Task: estimate the r2SCAN meta-GGA result for nickel atom replacing rhodium at the Σ3 [1-10](112) symmetric tilt grain boundary in RhAl of CsCl type (solute at the Rh site with the most free volume, 1 atom per 0.87 nm²) (remark: not checked against measurements).
Answer: segregation energy relative to a substitutional site in bulk RhAl (negative = favorable segregation) -0.03 eV